Computed values

Formula  System  Functional  Remark  N_contacts/A for N(film)–Ru(electrode) [per nm²]  Shortest N(film)–Ru(electrode) distance [Å]  Mean contact distance d(N_film–Ru_electrode) [Å]  N_contacts/A for Sc(film)–Ru(electrode) [per nm²]  Shortest Sc(film)–Ru(electrode) distance [Å]  Mean contact distance d(Sc_film–Ru_electrode) [Å]
Ru(0001)/w-Al0.67Sc0.33N(0001)/Ru(0001) junction in short circuit  8 cation planes thick, ordered alloy with zigzag chains of the rarer cation, hcp Ru strained to fit the film, abrupt single-domain model, with 1 N added for each outermost cation at its top interface, polarized away from the top interface, at the interface that the polarization points away from  r²SCAN+rVV10  not checked against measurements  30.1  1.72  1.98  7.2  3.46  3.60